Simulation summary

We ran HSE06 on NaS2Sc (space group R-3m) and found that its calculated largest eigenvalue gap in the neighborhood of the Fermi level is 2.740 eV and its calculated electronic gap between occupied and empty levels is 2.740 eV.
When Pt on the Au site in AlAu2Hf (space group Fm-3m) (1 in 16) is calculated with r2SCAN, the unit cell dimension a is 6.563 Å, the ⟨d⟩ from the doped site to its 8 NNs is 2.782 Å and the lattice volume change on a per-atom basis is -0.417 %.
We ran r2SCAN+rVV10 on the (10-10) surface plane of ClCs3F2 (space group P-3m1) (7.6 Å film) and found that its calculated bandgap is 4.92 eV.
When Zn substituting for B in BSi2P (space group I-42d) (1 in 10) is calculated with PET-OMat-S (machine-learned potential), the substitution energy E_sub is 2.31 eV.
We ran PBEsol on a (001) film of LaSn (about 13 Å thick, with Eu for the outermost La) and found that its nearest-neighbor distance averaged over all atoms is 3.116 Å, its distance between the outermost atomic planes is 11.21 Å and its separation between a replacement atom and the closest atom in the rest of the thin film is 3.334 Å.
When Al4Ca2PdPt5 (space group Cmmm) is calculated with r2SCAN, the enthalpy of formation is -1.09 eV/atom.
We ran PBEsol on Sr6SeTe5 (space group C2/m) (remark: without LO-TO splitting) and found that its highest phonon wavenumber at q = 0 (without LO–TO splitting) is 152 cm⁻¹.
When eulytine (Bi4O12Si3) is calculated with r2SCAN, the enthalpy of formation is -2.18 eV/atom.
We ran BEEF-vdW on InPd2 (space group C2/m) and found that its electronic density of states near the Fermi level (within about 0.2 eV) is 0.292 states/eV per atom.
When P on the Bi site in BiO2Sc2 (space group I4/mmm) (1 in 5) is calculated with r2SCAN, the electronic density of states near the Fermi level (within about 0.4 eV) is 0.129 states/eV per atom.
When CaIMgSb (space group R-3m) is calculated with LDA, the electron effective mass is 0.37 mₑ.
We ran EAM (force field) on Co4Pt3 (space group I4/mmm) (remark: without LO-TO splitting) and found that its highest phonon wavenumber at q = 0 (without LO–TO splitting) is 277 cm⁻¹.